Calculated properties

Q: What does PBE give for TaMoN2 (P-3m1)?
A: The average DOS within approximately ±0.2 eV of the Fermi level is 0.402 states/eV per atom and the average electron speed at the Fermi level is 6.024 10⁵ m/s.

Q: What does AM05 give for neutral V$_{\mathrm{Br}}$ in ordered Na$_{0.5}$Li$_{0.5}$Cl$_{0.5}$Br$_{0.5}$ (R3m) (calculated in a cell of 28 atoms)?
A: The net spin magnetisation per cell is 1.001 μ_B and the largest on-site spin moment is 0.020 μ_B.

Q: What does PBEsol give for neutral Bi$_{\mathrm{Fe}}$ in R-phase BiFeO$_{3}$ (calculated in a cell of 30 atoms) (remark: doubtful: the moment doesn't fit the electron count, so bands are partly filled on this k-mesh)?
A: The net spin magnetisation per cell is 2.331 μ_B and the largest on-site spin moment is 3.601 μ_B.

Q: What does MACE-MPA-0 (machine-learned potential) give for La2YScO6 (Pm)?
A: The isotropic shear modulus μ (Hill approximation) is 35.92 GPa, the polycrystalline Young's modulus (Hill) is 93.49 GPa, the max. Γ phonon freq. (computed cell) is 560.9 cm^-1, the Poisson's ratio (Hill) is 0.302, the aggregate compressional wave velocity V$_{P}$ is 5.039 km/s and the speed of sound (shear waves, polycrystal) is 2.686 km/s.

Q: What does PBEsol give for ordered Cd$_{0.25}$Mg$_{0.5}$Zn$_{0.25}$Te (Pm)?
A: The bulk modulus K is 40 GPa.

Q: What does PBEsol give for neutral Si$_{\mathrm{Hf}}$ (site 3 of 3) in ordered HfSn$_{0.25}$Ge$_{0.25}$Si$_{0.5}$O$_{4}$ (P$\bar{4}$m2) (24-atom supercell, elemental reference states) (remark: doubtful)?
A: The E$_{f}$ is 5.86 eV.

Q: What does PBEsol give for the (010) surface of Ga4AlAs5 (Cm) (8.0 Å film) (remark: doubtful: it includes the strain energy of another functional's geometry)?
A: The E$_{surf}$ is 0.72 J/m2.

Task: estimate the PBEsol result for neutral H$_{\mathrm{i}}$ in WC-type TaN (36-atom host supercell, N-rich regime).
Answer: E$_{f}$ 1.01 eV